## amorphous InGaZnO_x (In/Ga/Zn molar ratio 1/4/1), In atom (bonded to 5 O at 2.11 to 2.23 Å), sample 4, generated by quenching, no defect introduced
r2SCAN with semicore states results
remark: such values missed their lab check, which had only other elements; a learned potential made the glass
¹¹⁵In nuclear quadrupole coupling constant (C_Q): -166 MHz

## tetragonal SrTiO3 (I4/mcm, tetragonal), vacancy–magnesium defect pair (V_O–Mg_Ti), charge +1, spin 1/2, on the O site with 4 Sr and 2 Ti at a mean 2.49 Å, about C1 symmetry, nucleus: Sr with 12 O at 2.63 to 2.93 Å, 2.89 Å from the atom with the most spin
hybrid DFT (HSE06) results
remark: this charge is never the stable one; some of the distortion may be the host's own; the isotropic part lacks core polarization
isotropic hyperfine interaction constant A_iso for ⁸⁷Sr: 3.22 MHz
⁸⁷Sr anisotropic hyperfine coupling b (A∥ = a + 2b): 0.22 MHz